Computed values

crystal  symmetry  case  functional  remark  H2S dissociation final-state energy EFS (adjacent fragments, ML potential energies and geometries) [eV]
intermetallic NbWNi6  Pmm2  (001)-oriented surface  PET-MAD, on structures that it relaxed and DFT didn't  on the first side of (001), S next to Ni, H to Nb and Ni  -2.34
orthorhombic copper germanide  -  (001)-oriented surface  PET-MAD, on structures that it relaxed and DFT didn't  on (001), S next to Cu and Ge, H to Cu  -0.98